First-principles data

When O vacancy with added Cl near the amorphous SiO2/amorphous InGaZnO4 interface (model 2) (distance from interface 2 into the amorphous InGaZnO4: 1.3 Å) is calculated with DFT-HSE06 (remark: one site in one model; shallow levels aren't counted), the thermodynamically stable charge state for all Fermi levels in the gap of amorphous InGaZnO4 is 1 e.